Simulation summary

formula & symmetry & theory & remark & net magnetic moment [μB per atom] \\
\hline
Hf2ZnSnSb2 & P-4m2 & r²SCAN & - & 0.00 \\
monoclinic MoSiO2(PO4) & P21/c & r2SCAN+U+rVV10 & - & 0.00 \\
Cu11MnSiO4(PO4)3 & Pm & r²SCAN & - & 0.00 \\
hexagonal Cs5Ir14O28 & P-6 & r²SCAN & the magnetic order is undecided & 0.19 \\
AcTh2NbO8 & I-42m & r²SCAN & - & 0.00 \\
rhombohedral Sr4Zr2GeSiO12 & R-3 & r²SCAN & - & 0.00 \\
tetragonal sodium lutetium tungstate & I-4 & r²SCAN & - & 0.00 \\
monoclinic Sn7Nb4O24 & C2/m & r²SCAN & - & 0.00 \\
hexagonal La2IrSi3 & P6/mmm & r2SCAN+rVV10 & - & 0.00 \\
monoclinic Co2PtGe4As2 & P21/c & r²SCAN & the magnetic order is undecided & 0.00 \\
monoclinic B2TeF6 & P21 & r2SCAN+rVV10 & - & 0.00 \\
monoclinic TaW2Co2NiB3 & P21/c & r²SCAN & - & 0.00 \\
LiMoPd3 & I4mm & r²SCAN & - & 0.00 \\
cubic Al4GeP3 & P-43m & r²SCAN & - & 0.00 \\
orthorhombic CaZn2WN4 & Pbca & r²SCAN & - & 0.00 \\
Zr4TiN & C2/m & r²SCAN & - & 0.00 \\